DFT results

We ran MACE-MPA-0 (machine-learned potential) on monoclinic Co2PtNi in C2/m, #12 and found that its B0 is 216 GPa. We ran GGA-PBE on tetragonal Ge5SiN8 in I-4, #82 (+6.75% shear deformation between [100] and [001]) and found that its average distance from each atom to its closest neighbor is 1.813 Å, its smallest first-neighbour distance of germanium is 1.831 Å and its maximum distance from Ge to its first-shell neighbors is 1.909 Å.